Simulation summary

CsAgS [P4/nmm]
functional: MACE-MPA-0 (machine-learned potential)
volume: 29.5 Å³/atom

Ga4Al3NP6 [R3m]
functional: DFT (PBEsol)
volume: 18.8 Å³/atom